Calculations on Mn at an interstitial site (Mn_i) in wurtzite CdS with r2SCAN+rVV10 with HSE06 band edges (remark: a lower state may be missing; such peaks were too low in GaN) yield a luminescence peak if a centre of charge +1 captures a hole radiatively of 1.35 eV.